- auricupride (Cu3Au), H(i)^{0} center, 32-atom simulation cell, Cu-rich chemical potentials: PBEsol (remark: doubtful: it includes the strain energy of another functional's geometry) E_f 0.15 eV
- Pb2SnTiO6 (R3m), Sn(Pb)^{0} center (site 1 of 2), 30-atom simulation cell, with respect to the elemental phases: rVV10 (remark: doubtful: it includes the strain energy of another functional's geometry) E_f 0.30 eV